Simulation summary

Task: estimate the RPBE//r²SCAN+rVV10 result for the etch step (*O)2SiF2 + HF(g) + NH3(g) → (*O)SiF3 + *OH + NH3(g) (HF breaking the Si-O back bond, with NH3 as the proton's relay; once the site has reacted with 2 HF) on bare α-quartz SiO2(0001), closed by siloxane bridges (1.44 nm² cell) (remark: r2SCAN+rVV10 missed its lab check on barriers; a barrierless path may exist; a higher saddle may lie on the way; the saddle covers only a later part of the step).
Answer: E_a from the start of the path 0.14 eV and ΔE‡ measured from the separated reactants -0.32 eV

Task: estimate the HSE06-D3(BJ)//r²SCAN+rVV10 with a CCSD(T) cluster correction result for the etch step (*Ge)GeH3 → *GeH + GeH2(g) (GeH2 leaving; once the site has reacted with 2 H2) on Ge(111):H (1 H per top Ge) (1.25 nm² supercell) (remark: r2SCAN+rVV10 missed its lab check on barriers; a lower path may exist; the products lie above the transition state; the saddle covers only part of the step).
Answer: E_act 1.63 eV and ΔE_overall (maximum of later-state minus earlier-state energy, incl. desorption) 1.86 eV